Simulation summary

| Formula | Space group | Case | Functional | Remark | Highest stable charge [e] | Lowest stable charge [e] |
|---|---|---|---|---|---|---|
| InAl3P4 | P-43m | interstitial Co, ordered phase of the alloy | HSE06 | a lower state may be missing; this method missed its lab check | 2 | 0.00 |